DFT results

C$_{10}$H$_{20}$CaN$_{2}$O$_{8}$S$_{2}$(112) (space group P$\bar{1}$, no. 2), outermost layer O, subsurface H, from the bulk band edges by HSE06 → ionization potential 7.7 eV
Ga7BN8 (space group Cm), (021) surface, ending in Ga3BN4 over Ga4N3, from the bulk band edges by HSE06 → ionization potential 6.6 eV
Cs2IrCl6 (space group Fm-3m), (331) surface, ending in 2 Cl over CsCl, from the bulk band edges by HSE06 → ionization potential 7.1 eV
Sr4AlTaO8 (space group Cmmm), (010) surface, ending in Sr2O2 over AlTaO4, from the bulk band edges by r2SCAN → ionization potential 3.9 eV